Relaxed structures from a DFT study of these cases:
- a layer of atomic F on the Si/Ti-terminated TiSi(210) surface; axes b < c < a, 10.3 F atoms/nm²
- subsurface interstitial F under the Si/Ti-terminated TiSi(210) surface; axes b < c < a
- inward diffusion of F at the Si/Ti-terminated TiSi(210) surface; axes b < c < a
- outward diffusion of F at the Si/Ti-terminated TiSi(210) surface; axes b < c < a
- the transition state for diffusion of F into the Si/Ti-terminated TiSi(210) surface; axes b < c < a

They can include metastable forms, forms that only their symmetry keeps from distorting, and reference structures, such as a clean host or a free molecule. Many lattices were held, and may come from another functional. Learned potentials proposed many of the starting structures, and made any amorphous part.

A slab (10 F, 40 Si and 40 Ti atoms), relaxed in rev-vdW-DF2 with the first 24 atoms held:
90
Lattice="10.9641 0 0 -4.5495 8.8918 0 0 0 24" pbc="T T F"
Si 2.249 3.132 5.5
Si 7.063 4.437 5.5
Si -0.026 7.578 5.5
Si 4.788 8.883 5.5
Ti 0.701 1.08 5.642
Ti 4.493 4.382 5.642
Ti -1.574 5.526 5.642
Ti 2.218 8.828 5.642
Ti 3.853 1.25 6.136
Ti 8.75 2.393 6.136
Ti 1.578 5.696 6.136
Ti 6.475 6.839 6.136
Si 6.18 2.338 6.278
Si 0.03 3.644 6.278
Si 3.905 6.785 6.278
Si -2.245 8.089 6.278
Si -0.157 1.901 7.926
Si 4.657 3.206 7.926
Si -2.432 6.347 7.926
Si 2.382 7.652 7.926
Ti 2.087 3.151 8.068
Ti 6.984 4.295 8.068
Ti -0.188 7.597 8.068
Ti 4.709 8.741 8.068
Ti 1.444 0.024 8.6
Ti 6.348 1.158 8.586
Ti -0.831 4.476 8.556
Ti 4.074 5.597 8.576
Si 3.766 1.116 8.697
Si 8.594 2.405 8.698
Si 1.502 5.555 8.7
Si 6.315 6.857 8.704
Si -0.018 6.433 10.334
Si 8.398 0.674 10.354
Si 2.259 1.959 10.382
Si 6.129 5.117 10.35
Ti -0.305 1.898 10.504
Ti 4.571 3.07 10.493
Ti -2.59 6.358 10.485
Ti 2.304 7.519 10.499
Ti 7.749 3.25 10.968
Ti 1.674 4.376 10.994
Ti 5.473 7.678 11.002
Ti -0.578 8.841 10.963
Si -0.896 4.325 11.087
Si 3.915 5.627 11.141
Si 6.191 1.232 11.19
Si -3.138 8.736 11.21
Si -0.144 0.696 12.773
Si 3.746 3.859 12.776
Si -2.41 5.224 12.75
Si 1.448 8.344 12.754
Ti 8.232 0.65 12.905
Ti 5.967 5.132 12.907
Ti -0.045 6.242 12.872
Ti 2.15 1.828 12.98
Ti -0.676 3.182 13.32
Ti 3.034 6.456 13.408
Si 7.633 3.126 13.516
Si -0.772 8.814 13.51
Si 1.544 4.351 13.6
Si 5.344 7.523 13.625
Ti 5.314 1.985 13.673
Ti -3.059 7.562 13.696
F 9.716 2.185 15.011
Si -0.866 7.057 15.119
Si 6.221 4.05 15.247
Ti -0.151 0.522 15.329
Ti 3.602 3.898 15.301
Ti -2.434 5.074 15.27
Ti 1.298 8.334 15.279
Si 3.856 8.41 15.365
Si 1.371 2.709 15.507
Ti 3.051 0.773 15.752
Ti 0.765 5.3 15.848
Ti 7.886 1.989 15.858
Si 3.093 6.23 15.978
Ti 5.573 6.363 16.016
Si 5.372 2.016 16.246
Si -2.922 7.598 16.292
Si -0.753 3.413 16.721
F 4.828 0.462 16.997
F 1.707 6.921 17.046
F 6.522 8.165 17.079
F 4.29 2.853 17.281
F -2.758 6.216 17.277
F 6.658 2.022 17.497
F -2.116 8.622 17.462
F 0.099 4.636 17.723
F 5.535 5.875 17.768

A slab (10 F, 40 Si and 40 Ti atoms), relaxed in rev-vdW-DF2 with the first 24 atoms held:
90
Lattice="10.9641 0 0 -4.5495 8.8918 0 0 0 24" pbc="T T F"
Si 2.249 3.132 5.5
Si 7.063 4.437 5.5
Si -0.026 7.578 5.5
Si 4.788 8.883 5.5
Ti 0.701 1.08 5.642
Ti 4.493 4.382 5.642
Ti -1.574 5.526 5.642
Ti 2.218 8.828 5.642
Ti 3.853 1.25 6.136
Ti 8.75 2.393 6.136
Ti 1.578 5.696 6.136
Ti 6.475 6.839 6.136
Si 6.18 2.338 6.278
Si 0.03 3.644 6.278
Si 3.905 6.785 6.278
Si -2.245 8.089 6.278
Si -0.157 1.901 7.926
Si 4.657 3.206 7.926
Si -2.432 6.347 7.926
Si 2.382 7.652 7.926
Ti 2.087 3.151 8.068
Ti 6.984 4.295 8.068
Ti -0.188 7.597 8.068
Ti 4.709 8.741 8.068
Ti 1.448 0.022 8.591
Ti 6.346 1.159 8.592
Ti -0.83 4.475 8.559
Ti 4.073 5.6 8.581
Si 3.775 1.111 8.698
Si 8.595 2.405 8.695
Si 1.504 5.553 8.705
Si 6.313 6.86 8.703
Si 2.255 1.955 10.335
Si 6.115 5.126 10.348
Si -0.016 6.43 10.332
Si 8.393 0.681 10.353
Ti -0.305 1.895 10.499
Ti 4.557 3.078 10.518
Ti -2.593 6.358 10.482
Ti 2.306 7.522 10.509
Ti 7.744 3.266 10.951
Ti 1.684 4.366 11
Ti 5.466 7.69 10.994
Ti -0.586 8.838 10.988
Si -0.888 4.32 11.103
Si 6.188 1.241 11.207
Si 3.908 5.63 11.163
Si -3.15 8.736 11.202
Si -2.405 5.217 12.744
Si -0.143 0.742 12.791
Si 1.473 8.355 12.782
Ti 8.264 0.703 12.908
Ti 2.202 1.815 12.881
Si 3.733 3.876 12.857
Ti 5.967 5.149 12.896
Ti -0.05 6.264 12.856
Ti -0.768 3.155 13.355
Ti 3.029 6.459 13.45
Si 7.63 3.124 13.483
Si -0.75 8.785 13.55
Si 1.515 4.33 13.621
Si 5.37 7.533 13.606
Ti 5.308 1.978 13.737
Ti -3.033 7.528 13.679
F 1.693 1.786 14.91
Si 6.195 4.05 15.199
Si -0.836 7.001 15.154
Ti -0.161 0.623 15.34
Ti -2.405 4.98 15.267
Ti 1.319 8.359 15.321
Si 3.913 8.426 15.264
Ti 3.538 3.961 15.441
Ti 7.898 1.939 15.687
Ti 3.087 0.633 15.85
Si -0.866 3.035 16.018
Ti 0.644 5.129 16.003
Ti 5.47 6.339 16.019
Si 2.944 6.322 16.051
Si 5.347 2.059 16.318
Si -3.003 7.522 16.275
Si 1.414 2.69 16.654
F 4.764 0.553 17.115
F 2.073 7.433 17.141
F 6.484 8.096 17.098
F -2.938 6.054 17.168
F 6.755 1.945 17.403
F 4.531 3.056 17.412
F -2.085 8.345 17.496
F 0.388 5.424 17.77
F 5.344 5.861 17.766

A slab (10 F, 40 Si and 40 Ti atoms), relaxed in rev-vdW-DF2 with the first 24 atoms held:
90
Lattice="10.9641 0 0 -4.5495 8.8918 0 0 0 24" pbc="T T F"
Si 2.249 3.132 5.5
Si 7.063 4.437 5.5
Si -0.026 7.578 5.5
Si 4.788 8.883 5.5
Ti 0.701 1.08 5.642
Ti 4.493 4.382 5.642
Ti -1.574 5.526 5.642
Ti 2.218 8.828 5.642
Ti 3.853 1.25 6.136
Ti 8.75 2.393 6.136
Ti 1.578 5.696 6.136
Ti 6.475 6.839 6.136
Si 6.18 2.338 6.278
Si 0.03 3.644 6.278
Si 3.905 6.785 6.278
Si -2.245 8.089 6.278
Si -0.157 1.901 7.926
Si 4.657 3.206 7.926
Si -2.432 6.347 7.926
Si 2.382 7.652 7.926
Ti 2.087 3.151 8.068
Ti 6.984 4.295 8.068
Ti -0.188 7.597 8.068
Ti 4.709 8.741 8.068
Ti 1.444 0.025 8.592
Ti 6.344 1.156 8.595
Ti -0.83 4.476 8.565
Ti 4.072 5.598 8.58
Si 3.769 1.113 8.708
Si 8.591 2.404 8.692
Si 1.501 5.555 8.702
Si 6.316 6.855 8.697
Si 6.125 5.127 10.348
Si -0.014 6.428 10.338
Si 8.392 0.686 10.357
Si 2.261 1.972 10.379
Ti -0.315 1.915 10.495
Ti 4.573 3.076 10.493
Ti -2.588 6.365 10.491
Ti 2.307 7.529 10.493
Ti 7.755 3.266 10.946
Ti 1.683 4.383 10.999
Ti 5.465 7.693 10.975
Ti -0.592 8.831 10.999
Si -0.888 4.331 11.122
Si 6.185 1.234 11.215
Si 3.909 5.639 11.153
Si -3.165 8.767 11.173
Si -0.167 0.77 12.761
Si 3.744 3.858 12.786
Si -2.399 5.221 12.775
Si 1.471 8.324 12.767
Ti 8.238 0.704 12.925
Ti 5.979 5.196 12.905
Ti -0.041 6.257 12.877
Ti 2.148 1.826 12.975
Ti -0.739 3.17 13.401
Ti 3.071 6.434 13.438
Si 7.623 3.12 13.469
Ti -3.014 7.614 13.514
Si 1.528 4.369 13.626
Si 5.346 7.584 13.553
Si -0.76 8.768 13.569
Ti 5.263 1.932 13.73
Si 6.127 3.948 15.125
Si -0.931 6.998 15.207
Ti -0.333 0.71 15.288
Ti 3.549 3.89 15.316
Ti -2.559 5.046 15.344
Ti 1.284 8.274 15.257
Si 3.824 8.397 15.29
Si 1.297 2.697 15.434
F -3.426 8.238 15.594
Ti 7.826 1.956 15.704
Ti 2.785 0.602 15.781
Ti 5.616 6.33 15.778
Si -0.986 3.165 16.034
Ti 0.649 5.232 16.108
Si 2.964 6.301 16.132
Si 5.233 1.943 16.283
F 7.32 6.008 16.773
F 4.561 0.523 17.087
F 4.338 3.018 17.28
F 6.59 1.925 17.406
F 4.312 6.376 17.405
F -0.15 0.399 17.518
F 0.474 5.411 17.883
Si 1.423 0.863 18.035
F 1.098 2.239 18.821
F -2.898 8.678 19.222

A slab (10 F, 40 Si and 40 Ti atoms), relaxed in rev-vdW-DF2 with the first 24 atoms held:
90
Lattice="10.9641 0 0 -4.5495 8.8918 0 0 0 24" pbc="T T F"
Si 2.249 3.132 5.5
Si 7.063 4.437 5.5
Si -0.026 7.578 5.5
Si 4.788 8.883 5.5
Ti 0.701 1.08 5.642
Ti 4.493 4.382 5.642
Ti -1.574 5.526 5.642
Ti 2.218 8.828 5.642
Ti 3.853 1.25 6.136
Ti 8.75 2.393 6.136
Ti 1.578 5.696 6.136
Ti 6.475 6.839 6.136
Si 6.18 2.338 6.278
Si 0.03 3.644 6.278
Si 3.905 6.785 6.278
Si -2.245 8.089 6.278
Si -0.157 1.901 7.926
Si 4.657 3.206 7.926
Si -2.432 6.347 7.926
Si 2.382 7.652 7.926
Ti 2.087 3.151 8.068
Ti 6.984 4.295 8.068
Ti -0.188 7.597 8.068
Ti 4.709 8.741 8.068
Ti 1.445 0.022 8.61
Ti 6.345 1.162 8.601
Ti -0.829 4.469 8.584
Ti 4.065 5.598 8.581
Si 3.767 1.119 8.694
Si 8.593 2.404 8.702
Si 1.494 5.557 8.711
Si 6.314 6.848 8.706
Si 2.279 2.065 10.349
Si 6.095 5.093 10.347
Si 8.374 0.675 10.358
Ti -2.553 6.276 10.428
Si -0.025 6.426 10.365
Ti -0.306 1.857 10.521
Ti 4.587 3.061 10.508
Ti 2.293 7.509 10.524
Ti 7.742 3.246 10.98
Ti 1.654 4.407 11.012
Ti 5.4 7.67 10.957
Ti -0.557 8.865 10.962
Si 1.48 0.051 11.135
Si 6.191 1.223 11.229
Si -0.887 4.277 11.152
Si 3.891 5.609 11.169
F -3.6 7.329 11.932
Si -0.182 0.748 12.842
Si 3.68 3.822 12.795
Si -2.414 5.123 12.817
Si 1.42 8.327 12.8
Ti 8.24 0.652 12.931
Ti 5.882 5.048 12.943
Ti -0.096 6.221 12.913
Ti 2.133 1.778 12.964
Ti 2.957 6.403 13.449
Ti -0.775 3.108 13.457
Si 7.594 3.052 13.527
Si -0.849 8.707 13.519
Si 1.477 4.303 13.633
Si 5.275 7.479 13.644
Ti 5.233 1.928 13.724
Ti -3.112 7.501 14.063
Ti 3.524 3.855 15.336
Si 6.165 3.991 15.254
Ti -2.452 4.944 15.343
Si -0.906 6.969 15.251
Ti 1.231 8.298 15.349
Si 3.809 8.346 15.285
Ti 10.672 0.539 15.361
Si 1.282 2.569 15.424
Ti 7.839 1.885 15.741
Ti 2.998 0.68 15.768
Ti 5.418 6.275 16.008
Si -0.954 2.978 16.106
Ti 0.567 5.08 16.073
Si 2.883 6.209 16.055
Si 5.307 1.988 16.283
Si -3.119 7.564 16.526
F 4.749 0.454 17.036
F 1.991 7.29 17.161
F 4.23 2.844 17.308
F 6.42 8.276 17.254
F 6.624 1.952 17.452
F -2.863 6.229 17.494
F -2.177 8.632 17.522
F 5.402 5.892 17.773
F 0.438 5.142 17.864

A slab (10 F, 40 Si and 40 Ti atoms), relaxed in rev-vdW-DF2 with the first 24 atoms held:
90
Lattice="10.9641 0 0 -4.5495 8.8918 0 0 0 24" pbc="T T F"
Si 2.249 3.132 5.5
Si 7.063 4.437 5.5
Si -0.026 7.578 5.5
Si 4.788 8.883 5.5
Ti 0.701 1.08 5.642
Ti 4.493 4.382 5.642
Ti -1.574 5.526 5.642
Ti 2.218 8.828 5.642
Ti 3.853 1.25 6.136
Ti 8.75 2.393 6.136
Ti 1.578 5.696 6.136
Ti 6.475 6.839 6.136
Si 6.18 2.338 6.278
Si 0.03 3.644 6.278
Si 3.905 6.785 6.278
Si -2.245 8.089 6.278
Si -0.157 1.901 7.926
Si 4.657 3.206 7.926
Si -2.432 6.347 7.926
Si 2.382 7.652 7.926
Ti 2.087 3.151 8.068
Ti 6.984 4.295 8.068
Ti -0.188 7.597 8.068
Ti 4.709 8.741 8.068
Ti 1.437 0.025 8.616
Ti 6.346 1.153 8.553
Ti -0.828 4.476 8.592
Ti 4.075 5.59 8.589
Si 3.754 1.118 8.696
Si 8.592 2.407 8.689
Si 1.501 5.556 8.717
Si 6.313 6.86 8.713
Si 8.411 0.674 10.347
Si 2.247 1.961 10.401
Ti 4.532 3.085 10.4
Si 6.139 5.132 10.363
Si -0.014 6.442 10.356
Ti -0.321 1.928 10.511
Ti -2.584 6.381 10.503
Ti 2.305 7.524 10.515
Ti 7.817 3.28 10.954
Ti 1.684 4.385 11.04
Ti 5.464 7.693 11.014
Ti -0.604 8.845 10.972
Si 6.213 1.198 11.116
Si -0.877 4.356 11.173
Si 3.901 5.653 11.173
Si -3.166 8.76 11.243
F 5.182 3.203 12.395
Si -0.193 0.766 12.796
Si -2.428 5.262 12.796
Si 1.411 8.418 12.768
Ti 8.204 0.762 12.914
Si 3.493 3.991 12.93
Ti -0.123 6.349 12.903
Ti 2.076 1.882 13.024
Ti 5.969 5.222 12.953
Ti -0.774 3.164 13.465
Ti 2.959 6.517 13.454
Si 7.637 3.168 13.565
Si 5.299 7.586 13.627
Si -0.828 8.876 13.556
Si 1.376 4.456 13.711
Ti -3.093 7.607 13.743
Ti 5.258 1.953 14.107
Si -0.909 7.11 15.221
Ti -0.293 0.662 15.308
Si 6.167 4.088 15.297
Ti -2.461 5.054 15.336
Ti 1.27 8.363 15.273
Si 3.818 8.475 15.279
Ti 3.52 3.971 15.432
Si 1.274 2.69 15.493
Ti 7.795 1.978 15.789
Ti 2.975 0.783 15.858
Ti 5.404 6.409 16.038
Si -0.977 3.072 16.126
Ti 0.524 5.211 16.129
Si 2.865 6.346 16.062
Si -3.101 7.635 16.289
Si 5.22 2.058 16.562
F 6.355 8.224 17.065
F -2.995 6.213 17.236
F 1.975 7.456 17.162
F 4.368 3.26 17.428
F 4.423 0.831 17.46
F -2.299 8.586 17.494
F 6.629 2.022 17.575
F 5.279 5.99 17.797
F 0.362 5.317 17.913

A slab (10 F, 40 Si and 40 Ti atoms), relaxed in rev-vdW-DF2 with the first 24 atoms held:
90
Lattice="10.9641 0 0 -4.5495 8.8918 0 0 0 24" pbc="T T F"
Si 2.249 3.132 5.5
Si 7.063 4.437 5.5
Si -0.026 7.578 5.5
Si 4.788 8.883 5.5
Ti 0.701 1.08 5.642
Ti 4.493 4.382 5.642
Ti -1.574 5.526 5.642
Ti 2.218 8.828 5.642
Ti 3.853 1.25 6.136
Ti 8.75 2.393 6.136
Ti 1.578 5.696 6.136
Ti 6.475 6.839 6.136
Si 6.18 2.338 6.278
Si 0.03 3.644 6.278
Si 3.905 6.785 6.278
Si -2.245 8.089 6.278
Si -0.157 1.901 7.926
Si 4.657 3.206 7.926
Si -2.432 6.347 7.926
Si 2.382 7.652 7.926
Ti 2.087 3.151 8.068
Ti 6.984 4.295 8.068
Ti -0.188 7.597 8.068
Ti 4.709 8.741 8.068
Ti 1.445 0.02 8.616
Ti 6.348 1.159 8.591
Ti -0.833 4.47 8.572
Ti 4.073 5.599 8.565
Si 3.77 1.112 8.704
Si 8.593 2.404 8.696
Si 1.5 5.558 8.686
Si 6.315 6.856 8.703
Si -0.036 6.421 10.304
Si 8.399 0.686 10.357
Si 2.257 1.929 10.386
Si 6.111 5.119 10.352
Ti -0.307 1.892 10.505
Ti 4.551 3.072 10.513
Ti -2.605 6.353 10.49
Ti 2.304 7.546 10.476
Ti 1.661 4.33 10.915
Ti 7.745 3.262 10.952
Ti 5.475 7.692 10.995
Ti -0.577 8.835 10.989
Si -0.912 4.313 11.145
Si 3.907 5.634 11.132
Si 6.189 1.25 11.205
Si -3.143 8.726 11.238
F 1.559 5.459 12.746
Si -0.13 0.759 12.808
Si 3.762 3.812 12.84
Si -2.485 5.201 12.766
Ti -0.252 6.34 12.821
Si 1.458 8.385 12.783
Ti 8.277 0.691 12.921
Ti 5.925 5.152 12.914
Ti 2.175 1.81 13.008
Ti -0.803 3.132 13.449
Ti 3.169 6.556 13.437
Si 7.592 3.106 13.495
Si 5.412 7.564 13.614
Si -0.779 8.798 13.558
Ti 5.29 1.949 13.738
Ti -3.043 7.56 13.765
Si 1.464 4.03 13.945
Si 6.167 4.033 15.227
Si -0.857 6.973 15.19
Ti -0.259 0.562 15.339
Ti -2.453 4.968 15.301
Ti 1.278 8.329 15.334
Si 3.858 8.4 15.257
Ti 3.521 3.841 15.375
Ti 7.866 1.92 15.696
Ti 3.076 0.659 15.823
Si 1.342 2.478 15.769
Si 2.859 6.225 15.987
Ti 5.426 6.345 15.978
Si -0.945 2.998 16.12
Ti 0.546 5.093 16.181
Si 5.343 2.022 16.31
Si -3.035 7.55 16.306
F 4.791 0.475 17.076
F 2.071 7.338 17.137
F 6.452 8.14 17.1
F -2.94 6.127 17.241
F 6.705 1.951 17.428
F 4.385 2.93 17.381
F -2.153 8.485 17.488
F 5.236 5.914 17.731
F 0.401 5.231 17.965

A slab (10 F, 40 Si and 40 Ti atoms), relaxed in rev-vdW-DF2 with the first 24 atoms held:
90
Lattice="10.9641 0 0 -4.5495 8.8918 0 0 0 24" pbc="T T F"
Si 2.249 3.132 5.5
Si 7.063 4.437 5.5
Si -0.026 7.578 5.5
Si 4.788 8.883 5.5
Ti 0.701 1.08 5.642
Ti 4.493 4.382 5.642
Ti -1.574 5.526 5.642
Ti 2.218 8.828 5.642
Ti 3.853 1.25 6.136
Ti 8.75 2.393 6.136
Ti 1.578 5.696 6.136
Ti 6.475 6.839 6.136
Si 6.18 2.338 6.278
Si 0.03 3.644 6.278
Si 3.905 6.785 6.278
Si -2.245 8.089 6.278
Si -0.157 1.901 7.926
Si 4.657 3.206 7.926
Si -2.432 6.347 7.926
Si 2.382 7.652 7.926
Ti 2.087 3.151 8.068
Ti 6.984 4.295 8.068
Ti -0.188 7.597 8.068
Ti 4.709 8.741 8.068
Ti 1.442 0.024 8.602
Ti 6.351 1.157 8.582
Ti -0.832 4.475 8.573
Ti 4.077 5.596 8.576
Si 3.768 1.111 8.692
Si 8.594 2.408 8.704
Si 1.5 5.554 8.695
Si 6.315 6.858 8.708
Si -0.015 6.425 10.335
Si 8.404 0.683 10.365
Si 2.26 1.951 10.369
Si 6.133 5.123 10.368
Ti -0.303 1.906 10.501
Ti 4.578 3.065 10.466
Ti -2.588 6.357 10.496
Ti 2.313 7.518 10.483
Ti 7.757 3.262 10.985
Ti 1.675 4.366 10.967
Ti 5.468 7.69 11.002
Ti -0.583 8.836 10.965
Si -0.884 4.323 11.137
Si 3.915 5.622 11.141
Si 6.193 1.249 11.176
Si -3.147 8.74 11.216
Si 3.72 3.783 12.714
Si 1.442 8.374 12.711
Si -0.138 0.792 12.781
Si -2.411 5.24 12.781
Ti 8.248 0.709 12.943
Ti 5.959 5.136 12.946
Ti -0.044 6.271 12.87
Ti 2.176 1.809 12.97
Ti 3.005 6.505 13.315
Ti -0.697 3.182 13.44
Si 7.682 3.131 13.535
Si -0.76 8.805 13.526
Si 1.566 4.381 13.597
Si 5.389 7.704 13.605
Ti 5.332 1.998 13.672
Ti -3.047 7.582 13.707
F 4.416 5.682 14.582
Si -0.829 7.045 15.172
Ti 1.339 8.329 15.191
Ti -0.249 0.647 15.31
Ti 3.597 3.904 15.329
Ti -2.385 5.029 15.307
Si 1.33 2.666 15.392
Si 6.305 3.944 15.361
Si 3.844 8.394 15.41
Ti 7.965 1.954 15.745
Ti 3.114 0.803 15.766
Ti 0.723 5.226 15.992
Si -0.871 3.107 16.106
Si 5.468 1.869 16.249
Ti 5.512 6.264 16.256
Si -2.964 7.666 16.264
Si 2.89 6.544 16.648
F 4.911 0.314 16.996
F 4.114 2.579 17.138
F 6.47 8.169 17.069
F -2.851 6.244 17.213
F 6.65 1.955 17.508
F -2.164 8.658 17.454
F 0.634 5.268 17.794
F 5.555 5.844 17.992
F 2.807 7.063 18.199

A slab (10 F, 40 Si and 40 Ti atoms), relaxed in rev-vdW-DF2 with the first 24 atoms held:
90
Lattice="10.9641 0 0 -4.5495 8.8918 0 0 0 24" pbc="T T F"
Si 2.249 3.132 5.5
Si 7.063 4.437 5.5
Si -0.026 7.578 5.5
Si 4.788 8.883 5.5
Ti 0.701 1.08 5.642
Ti 4.493 4.382 5.642
Ti -1.574 5.526 5.642
Ti 2.218 8.828 5.642
Ti 3.853 1.25 6.136
Ti 8.75 2.393 6.136
Ti 1.578 5.696 6.136
Ti 6.475 6.839 6.136
Si 6.18 2.338 6.278
Si 0.03 3.644 6.278
Si 3.905 6.785 6.278
Si -2.245 8.089 6.278
Si -0.157 1.901 7.926
Si 4.657 3.206 7.926
Si -2.432 6.347 7.926
Si 2.382 7.652 7.926
Ti 2.087 3.151 8.068
Ti 6.984 4.295 8.068
Ti -0.188 7.597 8.068
Ti 4.709 8.741 8.068
Ti 1.446 0.028 8.597
Ti 6.347 1.158 8.59
Ti -0.832 4.475 8.58
Ti 4.074 5.597 8.572
Si 3.771 1.113 8.703
Si 8.594 2.405 8.696
Si 1.501 5.555 8.704
Si 6.313 6.863 8.693
Si 6.122 5.131 10.338
Si -0.017 6.427 10.346
Si 8.399 0.681 10.355
Si 2.265 1.959 10.379
Ti -0.306 1.904 10.506
Ti 4.585 3.073 10.478
Ti -2.592 6.372 10.461
Ti 2.297 7.527 10.51
Ti 7.74 3.263 10.951
Ti 1.675 4.366 10.996
Ti 5.47 7.688 10.985
Ti -0.575 8.838 10.99
Si -0.898 4.328 11.149
Si 3.909 5.633 11.134
Si 6.197 1.238 11.199
Si -3.136 8.736 11.207
Si -2.495 5.275 12.702
Si -0.131 0.713 12.772
Si 3.8 3.838 12.758
Si 1.477 8.368 12.786
Ti 8.272 0.722 12.916
Ti 5.946 5.164 12.895
Ti -0.06 6.321 12.885
Ti 2.174 1.824 12.972
Ti -0.729 3.089 13.409
Ti 3.036 6.456 13.416
Si 7.67 3.159 13.5
Si 1.691 4.305 13.557
Si 5.354 7.544 13.606
Si -0.751 8.854 13.555
Ti 5.349 2.001 13.698
Ti -3.032 7.59 13.719
F -0.439 4.866 14.476
Si 6.21 4.074 15.218
Ti -0.255 0.647 15.275
Ti 3.582 3.923 15.308
Ti -2.417 5.036 15.301
Si -0.901 7.209 15.275
Ti 1.306 8.393 15.321
Si 3.865 8.42 15.268
Si 1.313 2.68 15.458
Ti 7.917 1.966 15.696
Ti 3.055 0.826 15.805
Si 2.916 6.268 15.995
Ti 5.453 6.355 16.012
Si 5.384 2.054 16.258
Si -0.881 2.946 16.331
Ti 0.589 5.19 16.326
Si -3.066 7.733 16.302
F 4.807 0.534 17.051
F 1.979 7.338 17.122
F 6.398 8.242 17.086
F -2.973 6.275 17.195
F 4.246 2.891 17.257
F 6.678 2.062 17.43
F -2.228 8.682 17.506
F 5.339 5.911 17.766
F 0.521 5.219 18.101

A slab (10 F, 40 Si and 40 Ti atoms), relaxed in rev-vdW-DF2 with the first 24 atoms held:
90
Lattice="10.9641 0 0 -4.5495 8.8918 0 0 0 24" pbc="T T F"
Si 2.249 3.132 5.5
Si 7.063 4.437 5.5
Si -0.026 7.578 5.5
Si 4.788 8.883 5.5
Ti 0.701 1.08 5.642
Ti 4.493 4.382 5.642
Ti -1.574 5.526 5.642
Ti 2.218 8.828 5.642
Ti 3.853 1.25 6.136
Ti 8.75 2.393 6.136
Ti 1.578 5.696 6.136
Ti 6.475 6.839 6.136
Si 6.18 2.338 6.278
Si 0.03 3.644 6.278
Si 3.905 6.785 6.278
Si -2.245 8.089 6.278
Si -0.157 1.901 7.926
Si 4.657 3.206 7.926
Si -2.432 6.347 7.926
Si 2.382 7.652 7.926
Ti 2.087 3.151 8.068
Ti 6.984 4.295 8.068
Ti -0.188 7.597 8.068
Ti 4.709 8.741 8.068
Ti 1.444 0.027 8.611
Ti 6.342 1.158 8.592
Ti -0.833 4.471 8.58
Ti 4.077 5.598 8.564
Si 3.764 1.114 8.702
Si 8.592 2.403 8.701
Si 1.504 5.554 8.703
Si 6.318 6.862 8.699
Si 6.13 5.126 10.34
Si -0.026 6.427 10.316
Si 8.392 0.677 10.358
Si 2.255 1.963 10.389
Ti -0.317 1.899 10.508
Ti 4.593 3.061 10.461
Ti -2.594 6.365 10.5
Ti 2.292 7.526 10.506
Ti 7.746 3.261 10.967
Ti 1.665 4.373 11.011
Ti 5.469 7.685 10.99
Ti -0.583 8.845 10.983
Si 3.912 5.618 11.106
Si 6.19 1.233 11.205
Si -0.902 4.332 11.151
Si -3.146 8.743 11.234
Si 3.821 3.812 12.73
Si -0.169 0.728 12.79
Si -2.46 5.228 12.793
Ti -0.108 6.352 12.816
Si 1.444 8.357 12.791
Ti 8.237 0.71 12.922
Ti 5.946 5.163 12.893
Ti 2.121 1.854 13
Ti 3.053 6.446 13.332
Ti -0.802 3.114 13.418
Si 7.594 3.131 13.512
Si 1.708 4.318 13.538
Si 5.316 7.541 13.608
Si -0.822 8.811 13.552
Ti 5.287 1.938 13.698
Ti -3.105 7.568 13.757
F 0.124 4.877 14.324
Si 6.09 4.025 15.208
Si -0.98 7.057 15.238
Ti 10.609 0.633 15.303
Ti 3.484 3.86 15.294
Ti 1.197 8.323 15.334
Si 3.768 8.367 15.252
Ti 8.353 5.014 15.379
Si 1.242 2.621 15.527
Ti 7.812 1.907 15.691
Ti 2.97 0.743 15.798
Si 2.76 6.186 15.875
Ti 5.333 6.305 15.984
Si -1.037 3.036 16.189
Si 5.281 2.002 16.251
Si -3.163 7.651 16.307
Ti 0.433 5.173 16.483
F 4.716 0.459 17.033
F 1.868 7.228 17.104
F 6.327 8.212 17.089
F 4.183 2.842 17.273
F -3.051 6.225 17.255
F 6.586 1.981 17.417
F -2.286 8.603 17.484
F 5.163 5.915 17.742
F 0.285 5.213 18.25
